Calculated properties

Pb2SSe (R-3m) was studied in DFT-LDA, where its bulk modulus K equals 62 GPa.